Simulation summary

Calculations on HfZr3Ga4 [Cm] with HSEsol yield an electronic DOS in a window of about ±0.2 eV centered on the Fermi energy of 0.458 states/eV per atom.

With r2SCAN+SOC, we obtain for B19 MoIr [Pmma] (-2% uniaxial strain along [001]) an electronic DOS in a window of about ±0.2 eV centered on the Fermi energy of 0.645 states/eV per atom, a Fermi-surface average of vF of 5.674 10⁵ m/s and a tension-positive uniaxial stress of -10.32 GPa.

Calculations on AlNi [R-3m, rhombohedral] with PBEsol+DMFT yield a largest long-lived d-shell local moment in the paramagnetic state of 0.045 μB, a maximum instantaneous local moment of a d shell of 0.961 μB and a quasiparticle mass enhancement 1/Z of 1.213.

With PBEsol, we obtain for Si5CGe4 [I-4m2, tetragonal] (6 GPa) (remark: without LO-TO splitting) a highest optical phonon frequency at Γ of 545 cm^-1.

With HSE06, we obtain for Ga2Al [C2/m, monoclinic] an atomic volume of 17.5 A^3/atom.

With HLE16, we obtain for Na4Se3S [P3m1, trigonal] a calculated bandgap of 1.46 eV.

Calculations on Mg6SeS5 [P-62m, hexagonal] with PBEsol yield a direction-averaged hole mass mh (harmonic mean) of 0.540 m₀, a G_VRH of 43.67 GPa, a VRH Young's modulus of 109.6 GPa, a highest Γ-point phonon frequency of the simulation cell of 403.8 cm^-1, a mixing enthalpy with respect to P63/mmc MgSe and P63/mmc MgS of 6.580 meV/atom and a νH of 0.255.

Calculations on MgCdGe2As4 [I-4, tetragonal] (+2% axial strain in the [100] direction) with PET-OMat-S (machine-learned potential) yield an atomic volume of 26.1 A^3/atom.

Calculations on SrCd2F6 [P-31m, trigonal] with HSE06 yield an enthalpy of formation of -2.87 eV atom⁻¹.

Calculations on SrPbTeO6 [P312, trigonal] with PBEsol yield a lowest q = 0 optical phonon frequency ν_opt (minus sign if imaginary) of 85.96 cm^-1, an average high-frequency dielectric constant of 3.972, an orientation-averaged phonon thermal conductivity at room temperature of 4.534 W m⁻¹ K⁻¹, a κ_lat ⊥ c at room temperature of 5.285 W m⁻¹ K⁻¹, a lattice contribution to the c-axis thermal conductivity at room temperature of 3.033 W m⁻¹ K⁻¹ and a Tr(κL)/3 at room temperature with zero isotopic mass variance of 4.554 W m⁻¹ K⁻¹.

With r²SCAN, we obtain for RbLiCl2 [P4/nmm, tetragonal] an atomic volume of 26.0 A^3/atom.

With PET-MAD-S 1.6 (machine-learned potential), we obtain for In4Sn2TeS [I-4, tetragonal] a c44 of 24.56 GPa, a νH of 0.305, a polycrystalline longitudinal sound velocity of 3.464 km s⁻¹, a transverse acoustic velocity vT in polycrystalline form of 1.834 km s⁻¹ and a Debye temperature from elastic constants of 189.2 K.

With PBEsol, we obtain for Ra2YMoO6 [Fm-3m, cubic] ((001) in-plane biaxial strain of +0.75%) a lowest q = 0 optical phonon frequency ν_opt (minus sign if imaginary) of 82.39 cm^-1.

Calculations on RbMg4Sb3 [R-3m, rhombohedral] with r²SCAN yield an electron effective mass m* of 0.30 m₀.

With PBEsol, we obtain for TiNb2Mo2N5 [P3m1] a c33 of 747.4 GPa, a c44 of 192.1 GPa, a νH of 0.243, a polycrystalline longitudinal sound velocity of 8.734 km s⁻¹, a transverse acoustic velocity vT in polycrystalline form of 5.090 km s⁻¹ and a Debye temperature from elastic constants of 777.2 K.

With r²SCAN, we obtain for SrMgAg5 [I-4m2, tetragonal] (+0.75% axial strain in the [001] direction) a lattice parameter a of 7.250 Å, a c-axis length of 5.527 Å, a mass density of 7.445 g/cm^3, a mean NN distance of 2.844 Å, a minimum first-shell distance around Sr of 3.139 Å and a first-shell Sr bond distance (max.) of 3.404 Å.

Calculations on Sn7C [Amm2, orthorhombic] with LAK yield an electronic DOS in a window of about ±0.2 eV centered on the Fermi energy of 0.248 states/eV per atom.

Calculations on GaInNAs [Pmn21, orthorhombic] with vdW-DF3-opt2 yield an atomic volume of 19.0 A^3/atom.

With LDA, we obtain for SrHe2TiF6 [Fm-3m, cubic] an average high-frequency dielectric constant of 2.161, an orientationally averaged refractive index in the long-wavelength limit of 1.470 and a signed birefringence (nε − nω) of 0.000.

With r²SCAN, we obtain for tricalcium aluminate [I4/mmm, tetragonal] (remark: without LO-TO splitting) a highest optical phonon frequency at Γ of 780 cm^-1.

Calculations on Ba2NiCd [R3m, rhombohedral] with r²SCAN yield an electronic DOS in a window of about ±0.2 eV centered on the Fermi energy of 0.839 states/eV per atom and a Fermi-surface average of vF of 3.024 10⁵ m/s.

With rev-vdW-DF2, we obtain for antiperovskite Ca3SnO [Pm-3m, cubic] (-3% axial strain in the [111] direction) a calculated bandgap of 0.00 eV.

With optB88-vdW, we obtain for CsRbN3I [P4212, tetragonal] a calculated bandgap of 4.18 eV.

With PBEsol, we obtain for In5N2PAs2 [R3m, rhombohedral] an atomic volume of 22.1 A^3/atom.